Calculated properties

A neutral Al vacancy (site 2 of 3) in ScGaAl6N8 in C2/m (48-atom cell, from the pure elements) was studied in MACE-MPA-0+D3(BJ) (machine-learned potential), where its defect formation energy equals 5.88 eV.
A neutral Se vacancy defect in S$_3$SeSnZr in P3m1 (24-atom supercell, referenced to the pure elements) was studied in MS2 (remark: doubtful: it includes the strain energy of another functional's geometry), where its defect formation energy equals 1.61 eV.
A neutral In vacancy defect (site 1 of 3) in ordered In$_{0.5}$Ga$_{0.5}$N in P3m1 (36-atom supercell, referenced to the pure elements) was studied in PBE+D3(BJ) (remark: doubtful: it includes the strain energy of another functional's geometry), where its defect formation energy equals 5.70 eV.
Within PBE, a neutral Al vacancy defect (site 1 of 3) in ordered Ga$_{0.5}$Al$_{1.5}$O$_3$ in R3 (40-atom supercell, referenced to the pure elements) (remark: doubtful: it includes the strain energy of another functional's geometry) is found to have a defect formation energy of 11.69 eV.
Within PBEsol, a neutral Si-on-Co antisite in CoNiSi$_4$ in P4/mmm (24-atom supercell, referenced to the pure elements) is found to have a defect formation energy of 3.81 eV.
Within PBEsol, a neutral Al vacancy defect (next to 6 Al, 2 Ni and 5 Pt) in Al$_4$NiPt$_3$ in R3 (-0.5% equibiaxial strain in (0001) ∥ cubic {111}, supercell size: 32 atoms, pure elemental reservoirs) is found to have a defect formation energy of 3.19 eV.
A neutral Si vacancy defect in LuO$_7$Si$_2$Y in C2 (33-atom supercell, referenced to the pure elements) was studied in PBEsol, where its defect formation energy equals 16.03 eV.
A neutral Ge-on-Si antisite (next to 3 C) in ordered Si$_{2.5}$Ge$_{0.5}$C$_2$ in Cm (30-atom supercell, referenced to the pure elements) was studied in SevenNet-0 (machine-learned potential), where its defect formation energy equals 0.92 eV.
Within SevenNet-l3i5 (machine-learned potential), a neutral Mg vacancy defect in B$_4$MgSc in Pmmm (24-atom supercell, referenced to the pure elements) is found to have a defect formation energy of 2.34 eV.
A neutral O vacancy (next to 1 Ge, 1 Si and 1 Sn) in SnGe2SiO8 in P2 (24-atom cell, from the pure elements) was studied in PBE+D3 (remark: doubtful: it includes the strain energy of another functional's geometry), where its defect formation energy equals 3.49 eV.
Within PBE+D3(BJ), a neutral Ga-on-Se antisite (site 4 of 4) in ordered GaSe$_{0.5}$S$_{0.5}$ in P3m1 (48-atom supercell, referenced to the pure elements) is found to have a defect formation energy of 3.14 eV.
A neutral Zn vacancy defect in cubic Laves phase HfZn$_2$ (in the zinc-rich limit, using a cell of 24 atoms) was studied in MACE-MPA-0 (machine-learned potential), where its defect formation energy equals 1.76 eV.
Within MACE-MPA-0 (machine-learned potential), a neutral Se interstitial in Zn2SeTe in P3m1 (under +3% of biaxial strain in the (0001) plane, 36-atom cell, from the pure elements) is found to have a defect formation energy of 1.68 eV.
Within RPBE, a neutral Ta vacancy in KTaO3 in Pm-3m (35-atom cell, from the pure elements) (remark: doubtful: it includes the strain energy of another functional's geometry) is found to have a defect formation energy of 17.35 eV.
Within PBEsol, a neutral Si vacancy defect (site 1 of 7) in CSi$_7$Sn$_2$ in P1 (30-atom supercell, referenced to the pure elements) is found to have a defect formation energy of 1.53 eV.
A neutral Mn-on-Zn antisite in MnZn in Pm-3m (in the manganese-rich limit, using a cell of 32 atoms) was studied in PBEsol, where its defect formation energy equals 0.67 eV.
Neutral interstitial Fe in Fe in Fm-3m (27-atom supercell, referenced to the pure elements) was studied in EAM (force field), where its defect formation energy equals 2.90 eV.
A neutral Ti vacancy in ilmenite-type ZnTiO3 in R-3 (40-atom cell, from the pure elements) was studied in PBE (remark: doubtful: it includes the strain energy of another functional's geometry), where its defect formation energy equals 13.88 eV.
A neutral H interstitial in rutile NiF2 in P42/mnm (24-atom cell, Ni-rich) was studied in PBE, where its defect formation energy equals 1.27 eV.
Within r2SCAN, a neutral Cd-on-Zn antisite in Cd2ZnS3 in Imm2 (30-atom cell, from the pure elements) is found to have a defect formation energy of 0.35 eV.
Within MACE-MPA-0+D3(BJ) (machine-learned potential), a neutral Ga-on-In antisite (site 3 of 4) in ordered In$_{0.8}$Ga$_{0.2}$As in Cm (30-atom supercell, referenced to the pure elements) is found to have a defect formation energy of -0.19 eV.
Within PBE+D3(BJ), a neutral Se vacancy defect (site 1 of 4) in ordered Hf$_{0.5}$Zr$_{0.5}$Se$_2$ in P-3m1 (36-atom supercell, referenced to the pure elements) is found to have a defect formation energy of 3.14 eV.
Within LDA, a neutral F interstitial in W2Mo2Se7Te in Cm (24-atom cell, from the pure elements) (remark: doubtful: it includes the strain energy of another functional's geometry) is found to have a defect formation energy of -0.99 eV.
A neutral N vacancy defect (site 8 of 8) in GeN$_4$Si$_2$ in Pm (28-atom supercell, referenced to the pure elements) was studied in PBE, where its defect formation energy equals 3.08 eV.